{"formula": "monoclinic Be₂Cl₃I", "sg": "Cm, #8", "case": "substitutional Ga on the Be site (GaBe), 1 in 12", "xc": "rev-vdW-DF2", "cell spin magnetic moment [Bohr magnetons]": 1, "maximum site-projected spin moment [Bohr magnetons]": 0.340}
{"formula": "triclinic MnGa₂S₃Te", "sg": "P1, #1", "case": "neutral Ga antisite on the Te site (GaTe), 35-atom cell", "xc": "LDA", "cell spin magnetic moment [Bohr magnetons]": 24, "maximum site-projected spin moment [Bohr magnetons]": 4.307}